Simulation summary

* BaSr2Au4 (I-42d): r2SCAN interband part of Im ε(ω) at a photon energy of 3 eV 9.6, interband part of Im ε(ω) at a photon energy of 5 eV 5.3
* Mg3PdIn (C2/m): r2SCAN interband part of Im ε(ω) at a photon energy of 0.5 eV 75, interband part of Im ε(ω) at a photon energy of 0.75 eV 54, interband part of Im ε(ω) at a photon energy of 1 eV 42, interband part of Im ε(ω) at a photon energy of 1.25 eV 37, interband part of Im ε(ω) at a photon energy of 1.5 eV 25, interband part of Im ε(ω) at a photon energy of 2 eV 22
* LaCu2Zn5 (Immm): r2SCAN interband part of Im ε(ω) at a photon energy of 3 eV 6.6, interband part of Im ε(ω) at a photon energy of 5 eV 6.5
* NiRhPtSn (F-43m): r2SCAN interband part of Im ε(ω) at a photon energy of 0.5 eV 55, interband part of Im ε(ω) at a photon energy of 0.75 eV 40, interband part of Im ε(ω) at a photon energy of 1 eV 28, interband part of Im ε(ω) at a photon energy of 1.25 eV 23, interband part of Im ε(ω) at a photon energy of 1.5 eV 16, interband part of Im ε(ω) at a photon energy of 2 eV 18
* Ba4Mg (I4/mmm): r2SCAN interband part of Im ε(ω) at a photon energy of 3 eV 4.9, interband part of Im ε(ω) at a photon energy of 5 eV 1.7
* CuGa3 (Immm): r2SCAN interband part of Im ε(ω) at a photon energy of 0.5 eV 138, interband part of Im ε(ω) at a photon energy of 0.75 eV 80, interband part of Im ε(ω) at a photon energy of 1 eV 60, interband part of Im ε(ω) at a photon energy of 1.25 eV 43, interband part of Im ε(ω) at a photon energy of 1.5 eV 33, interband part of Im ε(ω) at a photon energy of 2 eV 38
* ScNi2In (P63/mmc): r2SCAN interband part of Im ε(ω) at a photon energy of 0.5 eV 39, interband part of Im ε(ω) at a photon energy of 0.75 eV 14, interband part of Im ε(ω) at a photon energy of 1 eV 14, interband part of Im ε(ω) at a photon energy of 1.25 eV 19, interband part of Im ε(ω) at a photon energy of 1.5 eV 20, interband part of Im ε(ω) at a photon energy of 2 eV 16
* TmRh4B4 (P42/nmc): r2SCAN interband part of Im ε(ω) at a photon energy of 3 eV 16, interband part of Im ε(ω) at a photon energy of 5 eV 8.3
* Zr3Ni2Ge4 (C2/m): r2SCAN interband part of Im ε(ω) at a photon energy of 3 eV 15, interband part of Im ε(ω) at a photon energy of 5 eV 13
* TaPt6Zn (P4/mmm): r2SCAN interband part of Im ε(ω) at a photon energy of 0.5 eV 13, interband part of Im ε(ω) at a photon energy of 0.75 eV 22, interband part of Im ε(ω) at a photon energy of 1 eV 39, interband part of Im ε(ω) at a photon energy of 1.25 eV 41, interband part of Im ε(ω) at a photon energy of 1.5 eV 41, interband part of Im ε(ω) at a photon energy of 2 eV 29
* NbCuGaAl (Pmmm): r2SCAN interband part of Im ε(ω) at a photon energy of 3 eV 16, interband part of Im ε(ω) at a photon energy of 5 eV 12
* CuZn7 (P-6m2): r2SCAN interband part of Im ε(ω) at a photon energy of 0.5 eV 50, interband part of Im ε(ω) at a photon energy of 0.75 eV 11, interband part of Im ε(ω) at a photon energy of 1 eV 5.3, interband part of Im ε(ω) at a photon energy of 1.25 eV 6.1, interband part of Im ε(ω) at a photon energy of 1.5 eV 27, interband part of Im ε(ω) at a photon energy of 2 eV 50
* Sc3Ru3Ga2B (P-62m): r2SCAN interband part of Im ε(ω) at a photon energy of 0.5 eV 38, interband part of Im ε(ω) at a photon energy of 0.75 eV 16, interband part of Im ε(ω) at a photon energy of 1 eV 19, interband part of Im ε(ω) at a photon energy of 1.25 eV 20, interband part of Im ε(ω) at a photon energy of 1.5 eV 29, interband part of Im ε(ω) at a photon energy of 2 eV 21
* Sc6SiS5 (C2/m): r2SCAN interband part of Im ε(ω) at a photon energy of 3 eV 6.4, interband part of Im ε(ω) at a photon energy of 5 eV 5.6
* MgAu8In2 (C2/m): r2SCAN interband part of Im ε(ω) at a photon energy of 0.5 eV 118, interband part of Im ε(ω) at a photon energy of 0.75 eV 74, interband part of Im ε(ω) at a photon energy of 1 eV 44, interband part of Im ε(ω) at a photon energy of 1.25 eV 28, interband part of Im ε(ω) at a photon energy of 1.5 eV 23, interband part of Im ε(ω) at a photon energy of 2 eV 14
* YbCu4Al8 (I4/mmm): r2SCAN interband part of Im ε(ω) at a photon energy of 0.5 eV 89, interband part of Im ε(ω) at a photon energy of 0.75 eV 59, interband part of Im ε(ω) at a photon energy of 1 eV 55, interband part of Im ε(ω) at a photon energy of 1.25 eV 47, interband part of Im ε(ω) at a photon energy of 1.5 eV 39, interband part of Im ε(ω) at a photon energy of 2 eV 34
* Hf6PdIn2 (P-62m): r2SCAN interband part of Im ε(ω) at a photon energy of 3 eV 12, interband part of Im ε(ω) at a photon energy of 5 eV 9.2
* La3NiPd3 (Imm2): r2SCAN interband part of Im ε(ω) at a photon energy of 3 eV 13, interband part of Im ε(ω) at a photon energy of 5 eV 6.9
* Ba3LaS4 (Cmmm): r²SCAN+rVV10 interband part of Im ε(ω) at a photon energy of 3 eV 0.08, interband part of Im ε(ω) at a photon energy of 5 eV 4.3
* Li3Pd3Zn2 (R3m): r2SCAN interband part of Im ε(ω) at a photon energy of 0.5 eV 143, interband part of Im ε(ω) at a photon energy of 0.75 eV 57, interband part of Im ε(ω) at a photon energy of 1 eV 25, interband part of Im ε(ω) at a photon energy of 1.25 eV 14, interband part of Im ε(ω) at a photon energy of 1.5 eV 9.6, interband part of Im ε(ω) at a photon energy of 2 eV 10
* Y2NiPd3Ge4 (P-4m2): r2SCAN interband part of Im ε(ω) at a photon energy of 0.5 eV 53, interband part of Im ε(ω) at a photon energy of 0.75 eV 32, interband part of Im ε(ω) at a photon energy of 1 eV 27, interband part of Im ε(ω) at a photon energy of 1.25 eV 21, interband part of Im ε(ω) at a photon energy of 1.5 eV 21, interband part of Im ε(ω) at a photon energy of 2 eV 10
* AgGa3Al12 (P4/mmm): r2SCAN interband part of Im ε(ω) at a photon energy of 3 eV 4.9, interband part of Im ε(ω) at a photon energy of 5 eV 1.3
* In3BiSe (P21/m): r²SCAN+rVV10 interband part of Im ε(ω) at a photon energy of 0.5 eV 9.9, interband part of Im ε(ω) at a photon energy of 0.75 eV 12, interband part of Im ε(ω) at a photon energy of 1 eV 23, interband part of Im ε(ω) at a photon energy of 1.25 eV 22, interband part of Im ε(ω) at a photon energy of 1.5 eV 24, interband part of Im ε(ω) at a photon energy of 2 eV 26
* Sc3Pt2In3 (P-62m): r2SCAN interband part of Im ε(ω) at a photon energy of 0.5 eV 47, interband part of Im ε(ω) at a photon energy of 0.75 eV 32, interband part of Im ε(ω) at a photon energy of 1 eV 38, interband part of Im ε(ω) at a photon energy of 1.25 eV 44, interband part of Im ε(ω) at a photon energy of 1.5 eV 29, interband part of Im ε(ω) at a photon energy of 2 eV 19
* CaTi2N3 (Immm): r2SCAN interband part of Im ε(ω) at a photon energy of 0.5 eV 5.9, interband part of Im ε(ω) at a photon energy of 0.75 eV 9.3, interband part of Im ε(ω) at a photon energy of 1 eV 12, interband part of Im ε(ω) at a photon energy of 1.25 eV 8.0, interband part of Im ε(ω) at a photon energy of 1.5 eV 8.1, interband part of Im ε(ω) at a photon energy of 2 eV 4.9
* Sc3GeSe2 (Immm): r2SCAN interband part of Im ε(ω) at a photon energy of 0.5 eV 3.3, interband part of Im ε(ω) at a photon energy of 0.75 eV 1.9, interband part of Im ε(ω) at a photon energy of 1 eV 3.7, interband part of Im ε(ω) at a photon energy of 1.25 eV 5.4, interband part of Im ε(ω) at a photon energy of 1.5 eV 7.1, interband part of Im ε(ω) at a photon energy of 2 eV 11
* CaIrIn4 (Cmcm): r2SCAN interband part of Im ε(ω) at a photon energy of 3 eV 11, interband part of Im ε(ω) at a photon energy of 5 eV 5.9
* BaIrInSn (R3m): r2SCAN interband part of Im ε(ω) at a photon energy of 3 eV 6.4, interband part of Im ε(ω) at a photon energy of 5 eV 7.0
* Y2Rh2Zn (C2/c): r2SCAN interband part of Im ε(ω) at a photon energy of 3 eV 16, interband part of Im ε(ω) at a photon energy of 5 eV 6.2
* Sc2RuPdC (P4/mmm): r2SCAN interband part of Im ε(ω) at a photon energy of 0.5 eV 55, interband part of Im ε(ω) at a photon energy of 0.75 eV 28, interband part of Im ε(ω) at a photon energy of 1 eV 17, interband part of Im ε(ω) at a photon energy of 1.25 eV 21, interband part of Im ε(ω) at a photon energy of 1.5 eV 15, interband part of Im ε(ω) at a photon energy of 2 eV 9.4
* HfRhPtAu (I-4m2): r2SCAN interband part of Im ε(ω) at a photon energy of 3 eV 15, interband part of Im ε(ω) at a photon energy of 5 eV 13
* HfNiGa4 (Cmcm): r2SCAN interband part of Im ε(ω) at a photon energy of 0.5 eV 58, interband part of Im ε(ω) at a photon energy of 0.75 eV 54, interband part of Im ε(ω) at a photon energy of 1 eV 49, interband part of Im ε(ω) at a photon energy of 1.25 eV 41, interband part of Im ε(ω) at a photon energy of 1.5 eV 36, interband part of Im ε(ω) at a photon energy of 2 eV 32